Calculated properties

## ScAlCO (P63mc, no. 186)
r²SCAN results
wavenumber of the most intense Raman band: 222 cm-1
integrated intensity of the strongest Raman line as a percentage of the total: 32
Raman efficiency of the strongest peak: 400 ×10⁻⁹ per cm per sr
differential Raman cross section per unit volume summed over all lines: 1200 ×10⁻⁹ per cm per sr
average electronic dielectric constant: 7.02

## AlB2-type zirconium boride (P6/mmm, no. 191)
r²SCAN results
wavenumber of the most intense Raman band: 775 cm-1

## calcium silicon nitride (I-42d, no. 122)
r²SCAN results
wavenumber of the most intense Raman band: 534 cm-1
integrated intensity of the strongest Raman line as a percentage of the total: 26
Raman efficiency of the strongest peak: 23 ×10⁻⁹ per cm per sr
differential Raman cross section per unit volume summed over all lines: 88 ×10⁻⁹ per cm per sr
average electronic dielectric constant: 4.64

## LiTaO2 (P63/mmc)
r²SCAN results
wavenumber of the most intense Raman band: 422 cm-1
integrated intensity of the strongest Raman line as a percentage of the total: 74
Raman efficiency of the strongest peak: 1000 ×10⁻⁹ per cm per sr
differential Raman cross section per unit volume summed over all lines: 1400 ×10⁻⁹ per cm per sr
average electronic dielectric constant: 7.37

## YSc5N6 (C2/m, no. 12)
r²SCAN results
wavenumber of the most intense Raman band: 263 cm-1
integrated intensity of the strongest Raman line as a percentage of the total: 33
Raman efficiency of the strongest peak: 230 ×10⁻⁹ per cm per sr
differential Raman cross section per unit volume summed over all lines: 710 ×10⁻⁹ per cm per sr
average electronic dielectric constant: 10.17

## In2O(PO4) (P-1, no. 2)
r²SCAN results
wavenumber of the most intense Raman band: 163 cm-1
integrated intensity of the strongest Raman line as a percentage of the total: 31
Raman efficiency of the strongest peak: 190 ×10⁻⁹ per cm per sr
differential Raman cross section per unit volume summed over all lines: 620 ×10⁻⁹ per cm per sr
average electronic dielectric constant: 3.96

## α-quartz beryllium difluoride (P3121, no. 152)
r²SCAN results
wavenumber of the most intense Raman band: 180 cm-1
integrated intensity of the strongest Raman line as a percentage of the total: 38
Raman efficiency of the strongest peak: 4.4 ×10⁻⁹ per cm per sr
differential Raman cross section per unit volume summed over all lines: 12 ×10⁻⁹ per cm per sr
average electronic dielectric constant: 1.80

## TlF3 (Pnma)
r²SCAN results
wavenumber of the most intense Raman band: 286 cm-1
integrated intensity of the strongest Raman line as a percentage of the total: 26
Raman efficiency of the strongest peak: 200 ×10⁻⁹ per cm per sr
differential Raman cross section per unit volume summed over all lines: 760 ×10⁻⁹ per cm per sr
average electronic dielectric constant: 3.46

## beta-calcium orthosilicate
r²SCAN results
wavenumber of the most intense Raman band: 855 cm-1
integrated intensity of the strongest Raman line as a percentage of the total: 18
Raman efficiency of the strongest peak: 20 ×10⁻⁹ per cm per sr
differential Raman cross section per unit volume summed over all lines: 110 ×10⁻⁹ per cm per sr
average electronic dielectric constant: 3.10

## potassium fluoroboratoberyllate (R32, no. 155)
r²SCAN results
wavenumber of the most intense Raman band: 347 cm-1
integrated intensity of the strongest Raman line as a percentage of the total: 34
Raman efficiency of the strongest peak: 6.8 ×10⁻⁹ per cm per sr
differential Raman cross section per unit volume summed over all lines: 20 ×10⁻⁹ per cm per sr
average electronic dielectric constant: 2.15

## Cu3TaTe2Se2 (Cmm2, no. 35)
r2SCAN+rVV10 and r2SCAN results
wavenumber of the most intense Raman band: 204 cm-1
integrated intensity of the strongest Raman line as a percentage of the total: 50
Raman efficiency of the strongest peak: 4800 ×10⁻⁹ per cm per sr
differential Raman cross section per unit volume summed over all lines: 9600 ×10⁻⁹ per cm per sr
average electronic dielectric constant: 7.83

## ordered In1.5Ga0.5O3 (R-3, no. 148)
r²SCAN results
wavenumber of the most intense Raman band: 317 cm-1
integrated intensity of the strongest Raman line as a percentage of the total: 18
Raman efficiency of the strongest peak: 25 ×10⁻⁹ per cm per sr
differential Raman cross section per unit volume summed over all lines: 140 ×10⁻⁹ per cm per sr
average electronic dielectric constant: 4.23

## Ag4CdSi2S7 (Cc, no. 9)
r²SCAN results
wavenumber of the most intense Raman band: 359 cm-1
integrated intensity of the strongest Raman line as a percentage of the total: 15
Raman efficiency of the strongest peak: 430 ×10⁻⁹ per cm per sr
differential Raman cross section per unit volume summed over all lines: 2900 ×10⁻⁹ per cm per sr
average electronic dielectric constant: 5.95

## As2O3 (P21)
r2SCAN+rVV10 and r2SCAN results
wavenumber of the most intense Raman band: 478 cm-1
integrated intensity of the strongest Raman line as a percentage of the total: 19
Raman efficiency of the strongest peak: 210 ×10⁻⁹ per cm per sr
differential Raman cross section per unit volume summed over all lines: 1100 ×10⁻⁹ per cm per sr
average electronic dielectric constant: 3.71

## CIPS (CuInP2S6) (Cc)
r2SCAN+rVV10 and r2SCAN results
wavenumber of the most intense Raman band: 243 cm-1
integrated intensity of the strongest Raman line as a percentage of the total: 18
Raman efficiency of the strongest peak: 1600 ×10⁻⁹ per cm per sr
differential Raman cross section per unit volume summed over all lines: 9000 ×10⁻⁹ per cm per sr
average electronic dielectric constant: 6.43

## CsMnO4 (Pnma)
r²SCAN results
wavenumber of the most intense Raman band: 936 cm-1
integrated intensity of the strongest Raman line as a percentage of the total: 34
Raman efficiency of the strongest peak: 230 ×10⁻⁹ per cm per sr
differential Raman cross section per unit volume summed over all lines: 670 ×10⁻⁹ per cm per sr
average electronic dielectric constant: 2.74

## yttrium oxytungstate (P2/c, no. 13)
r²SCAN results
wavenumber of the most intense Raman band: 834 cm-1
integrated intensity of the strongest Raman line as a percentage of the total: 32
Raman efficiency of the strongest peak: 290 ×10⁻⁹ per cm per sr
differential Raman cross section per unit volume summed over all lines: 920 ×10⁻⁹ per cm per sr
average electronic dielectric constant: 4.48

## ordered MgTe0.5Se0.5 (Cm, no. 8)
r2SCAN+rVV10 and r2SCAN results
wavenumber of the most intense Raman band: 289 cm-1
integrated intensity of the strongest Raman line as a percentage of the total: 27
Raman efficiency of the strongest peak: 42 ×10⁻⁹ per cm per sr
differential Raman cross section per unit volume summed over all lines: 160 ×10⁻⁹ per cm per sr
average electronic dielectric constant: 4.67

## ilmenite-type ZnTiO3 (R-3)
r²SCAN results
wavenumber of the most intense Raman band: 705 cm-1
integrated intensity of the strongest Raman line as a percentage of the total: 34
Raman efficiency of the strongest peak: 810 ×10⁻⁹ per cm per sr
differential Raman cross section per unit volume summed over all lines: 2400 ×10⁻⁹ per cm per sr
average electronic dielectric constant: 5.32

## ordered Cd0.5Zn0.5Se (Pmn21, no. 31)
r2SCAN+rVV10 and r2SCAN results
wavenumber of the most intense Raman band: 136 cm-1
integrated intensity of the strongest Raman line as a percentage of the total: 46
Raman efficiency of the strongest peak: 170 ×10⁻⁹ per cm per sr
differential Raman cross section per unit volume summed over all lines: 370 ×10⁻⁹ per cm per sr
average electronic dielectric constant: 6.39

## GaAlSeS (P3m1, no. 156)
r2SCAN+rVV10 and r2SCAN results
wavenumber of the most intense Raman band: 172 cm-1
integrated intensity of the strongest Raman line as a percentage of the total: 73
Raman efficiency of the strongest peak: 2100 ×10⁻⁹ per cm per sr
differential Raman cross section per unit volume summed over all lines: 2900 ×10⁻⁹ per cm per sr
average electronic dielectric constant: 5.89

## AgCuCdSiS4 (I-4)
r²SCAN results
wavenumber of the most intense Raman band: 384 cm-1
integrated intensity of the strongest Raman line as a percentage of the total: 28
Raman efficiency of the strongest peak: 1300 ×10⁻⁹ per cm per sr
differential Raman cross section per unit volume summed over all lines: 4600 ×10⁻⁹ per cm per sr
average electronic dielectric constant: 6.46

## Ca2Sb2O7 (Imma)
r²SCAN results
wavenumber of the most intense Raman band: 624 cm-1
integrated intensity of the strongest Raman line as a percentage of the total: 44
Raman efficiency of the strongest peak: 160 ×10⁻⁹ per cm per sr
differential Raman cross section per unit volume summed over all lines: 370 ×10⁻⁹ per cm per sr
average electronic dielectric constant: 3.65

## AgZnVO4 (I-4, no. 82)
r²SCAN results
wavenumber of the most intense Raman band: 851 cm-1
integrated intensity of the strongest Raman line as a percentage of the total: 41
Raman efficiency of the strongest peak: 980 ×10⁻⁹ per cm per sr
differential Raman cross section per unit volume summed over all lines: 2400 ×10⁻⁹ per cm per sr
average electronic dielectric constant: 3.90

## BaAl2O4 (P6322)
r²SCAN results
wavenumber of the most intense Raman band: 63 cm-1
integrated intensity of the strongest Raman line as a percentage of the total: 24
Raman efficiency of the strongest peak: 28 ×10⁻⁹ per cm per sr
differential Raman cross section per unit volume summed over all lines: 110 ×10⁻⁹ per cm per sr
average electronic dielectric constant: 2.86

## Hf2N2S (P-3m1, no. 164)
r²SCAN results
wavenumber of the most intense Raman band: 121 cm-1
integrated intensity of the strongest Raman line as a percentage of the total: 41
Raman efficiency of the strongest peak: 1100 ×10⁻⁹ per cm per sr
differential Raman cross section per unit volume summed over all lines: 2800 ×10⁻⁹ per cm per sr
average electronic dielectric constant: 7.92

## ordered Hf0.5Zr0.5O2 (Cmmm, no. 65)
r²SCAN results
wavenumber of the most intense Raman band: 613 cm-1
integrated intensity of the strongest Raman line as a percentage of the total: 46
Raman efficiency of the strongest peak: 210 ×10⁻⁹ per cm per sr
differential Raman cross section per unit volume summed over all lines: 460 ×10⁻⁹ per cm per sr
average electronic dielectric constant: 4.52

## CsLuS2 (R-3m, no. 166)
r2SCAN+rVV10 and r2SCAN results
wavenumber of the most intense Raman band: 219 cm-1
integrated intensity of the strongest Raman line as a percentage of the total: 86
Raman efficiency of the strongest peak: 98 ×10⁻⁹ per cm per sr
differential Raman cross section per unit volume summed over all lines: 110 ×10⁻⁹ per cm per sr
average electronic dielectric constant: 4.77

## Li6TeO6 (R-3)
r²SCAN results
wavenumber of the most intense Raman band: 702 cm-1
integrated intensity of the strongest Raman line as a percentage of the total: 46
Raman efficiency of the strongest peak: 180 ×10⁻⁹ per cm per sr
differential Raman cross section per unit volume summed over all lines: 390 ×10⁻⁹ per cm per sr
average electronic dielectric constant: 2.90

## Mg5Si2O8F2 (P21/c)
r²SCAN results
wavenumber of the most intense Raman band: 845 cm-1
integrated intensity of the strongest Raman line as a percentage of the total: 60
Raman efficiency of the strongest peak: 28 ×10⁻⁹ per cm per sr
differential Raman cross section per unit volume summed over all lines: 47 ×10⁻⁹ per cm per sr
average electronic dielectric constant: 2.56

## indium monoantimonide
r2SCAN+rVV10 and r2SCAN results
wavenumber of the most intense Raman band: 178 cm-1

## rhombohedral CsGeBr3 (R3m)
r2SCAN+rVV10 and r2SCAN results
wavenumber of the most intense Raman band: 131 cm-1
integrated intensity of the strongest Raman line as a percentage of the total: 73
Raman efficiency of the strongest peak: 36000 ×10⁻⁹ per cm per sr
differential Raman cross section per unit volume summed over all lines: 49000 ×10⁻⁹ per cm per sr
average electronic dielectric constant: 5.07